Calculations on Ag_Zn-Sn_Zn in ZnO (charge +2, spin 1/2, about C1 symmetry) with HSE06 hybrid DFT yield a total spin population on the Ag atoms of 0.43 electrons, a total spin population on the O atoms of 0.55 electrons, a total spin population on the Sn atoms of 0.00 electrons and a total spin population on the Zn atoms of 0.02 electrons.